DFT results

Calculations on the gas-phase reaction LaFCl2 → LaCl2 + F with PBE0-D3(BJ) yield a d(La-F) to the leaving ligand in the reactant of 2.066 Å, a total Wiberg-Mayer bond order to the leaving ligand of 0.93, a relaxed force constant of the bond that breaks of 272 N/m, a net Bader charge on the leaving group in the reactant of -0.73 e and an electronic dissociation energy to unrelaxed fragments of 654 kJ/mol.